DFT results

| Formula | Space group | Functional | Remark | E_f [eV per atom] |
|---|---|---|---|---|
| BiInCdTe | R3m | SevenNet-0+D3(BJ) (machine-learned potential) | - | -0.13 |
| Ru3Ni2Al5 | P2/m | PET-OMat-S (machine-learned potential) | - | -0.70 |
| Fe3TiHfSb2 | P1 | MACE-MPA-0 (machine-learned potential) | - | -0.31 |
| AlTi4W5 | P4/mmm | SevenNet-0 (machine-learned potential) | doubtful: it relaxed to a cell whose proportions differ from the given one's by over 8% | -0.20 |